First-principles data

RhCo3Ag3Au (P-4m2) by MACE-MPA-0 (machine-learned potential) => elastic stiffness c11 137.7 GPa, elastic stiffness c12 162.2 GPa, elastic stiffness c13 128.3 GPa, elastic stiffness c33 186.9 GPa, elastic stiffness c44 62.12 GPa
CdMg$_{2}$H$_{6}$ (Fm$\bar{3}$m) by LDA (VWN) => N(E) within ~0.2 eV of E$_{F}$ 0.116 states/eV per atom